PBEsol gives ScInBiO2 (#107) (remark: doubtful: the cell and its end members may not have kept one structure) an energy of mixing from Sc2BiO2 and In2BiO2 in the I4/mmm structure of 6.699 meV/atom.